Calculated properties

PBE0-D3(BJ)//ωB97X-D3(BJ) predicts that the reaction SiClBr(g) + e⁻ → SiCl(g) + Br⁻(g) (remark: not checked against measurements) has an E$_{th}$ (thermochemical, 0 K) of 0.47 eV.
DD-r²SCAN gives interstitial Ru in α-Al2O3 [R-3c] (net spin 2 μB at charge 0 and 1 μB at charge -1) (remark: the spin is unsure; one charge is never the lowest (negative U)) a ΔQ (0/-1) of 11.50 amu^½ Å and a largest atom displacement on changing charge state, 0/-1 of 0.98 angstrom.